First-principles data

| Crystal | Symmetry | System | Method | Remark | Electron effective mass [electron masses] |
|---|---|---|---|---|---|
| ZrTiN2Cl2 | P2/m | - | PBE+D3(BJ) | - | 1.32 |
| Mo2S3Te | Cm | sheet, 1 layer | GLLB-SC | - | 0.56 |
| MgCd2Zn3O6 | R3 | - | PW91 | - | 0.15 |
| LiNbS3 | R-3 | - | DFT (LDA) | - | 0.81 |
| CdI2-type hafnium diselenide | - | 2D slab, 2 ML | PBE+D3(BJ) | - | 0.32 |
| Mg3CdO4 | P-43m | - | DFT-PBEsol | - | 0.28 |
| Mg4Cd4S4TeSe3 | Imm2 | - | DFT-PBEsol | - | 0.16 |
| MgZnIn4S8 | F-43m | - | PBEsol+D3(BJ) | - | 0.15 |
| ilmenite-type lithium niobate | - | - | GLLB-SC | doubtful | 3.52 |
| Li9BiSb2 | Immm | - | DFT-PBEsol | doubtful | 0.36 |
| InGaSe2 | P-3m1 | - | r2SCAN+rVV10 | - | 0.13 |
| SnSSe | Cm | 2D slab, layer number N = 1 | PBE+rVV10L | doubtful | 0.34 |
| Cs3OCl | P6_3/mmc | - | PBE+D3 | - | 0.40 |
| titanium orthosilicate | Cmmm | - | DFT-PBEsol | - | 0.82 |
| W2MoS5Se | Cm | - | DFT (LDA) | doubtful | 0.56 |
| ScSbSe2Te | R3m | - | DFT (LDA) | - | 0.59 |